{"compound": "CuHf6N4", "space_group": "R-3m", "method": "r²SCAN", "volume [Å³/atom]": 14}
{"compound": "Pt2Al3", "space_group": "P-3m1", "method": "r²SCAN", "volume [Å³/atom]": 16}
{"compound": "La3Si", "space_group": "P4_2/n", "method": "PBEsol", "volume [Å³/atom]": 29}
{"compound": "Nd2Co2Al", "space_group": "Immm", "method": "r²SCAN", "volume [Å³/atom]": 21}